HSE06 run on Ba2HfO6Ti (space group Fm-3m, no. 225) finished: calculated E_gap = 3.99 eV; vs experimental value: BaHf0.5Ti0.5O3 (alloy, amorphous): optical gap 4.6 eV (film, direct allowed transition fit, spectroscopic ellipsometry)
r2SCAN run on Ge4O14Pb3SnZn (space group C2, no. 5) finished: calculated E_gap = 3.20 eV